Calculated properties

compound  space group  system  functional  volume [Å³/atom]
tetragonal dihafnium nitride  P4_2/mnm, #136  (001) biaxial strain, ε = +2.4%  SevenNet-l3i5 (machine-learned potential)  15.9
monoclinic ordered CuIn0.5Ga0.5O2  C2/m, #12  under 2.5 GPa  r²SCAN  12.1
K2NaAsCl6  Fm-3m  at 1 GPa  GGA-PBE  27.1
defect chalcopyrite mercury selenogallate  I-4, #82  -  GGA-PBEsol  25.5
orthorhombic ordered CaMg1.75Zn0.25  Amm2, #38  -  MACE-MPA-0 (machine-learned potential)  27.3
monoclinic ordered Ga0.8Al0.2As  Cm, #8  uniaxial [010] strain of +2%  PET-MAD-S 1.6+D3(BJ) (machine-learned potential)  22.7
trigonal Fe2Ni  P-3m1, #164  -  PET-OMat-S (machine-learned potential)  11.5
hexagonal Lu2GaScSe6  P-6m2, #187  -  GGA-PBEsol  26.1
Mg3Hg3As2P  P-6  -  GGA-PBE  21.7
Li2AsCl  P-6m2  -  PET-OMAD-S (machine-learned potential)  18.2
trigonal In5GaN6  P3m1, #156  uniaxial [11-20] strain of -3%  PET-OMat-S (machine-learned potential)  15.2
tetragonal Ga2AlPAs2  I-4m2, #119  uniaxial [100] strain of +1.5%  GFN1-xTB (tight binding)  22.8
Zr2InC MAX phase  -  (0001) biaxial strain, ε = +1%  DFT-LDA  17.6
monoclinic SnGe2  C2/m, #12  (001) biaxial strain, ε = +2%  GGA-PBEsol  27.2
In8Te2Se3S3  P3m1  -  PET-OMat-S+D3(BJ) (machine-learned potential)  29.5
trigonal NiCu3Al6  P3m1, #156  -  GGA-PBE  14.7